Formula, Symmetry, System, Method, Activation barrier for hopping [eV]
Ca6CuSb2, "P-62m, hexagonal", "V_Ca migration, path: the easiest", r2SCAN+rVV10 on a learned potential's paths, 0.34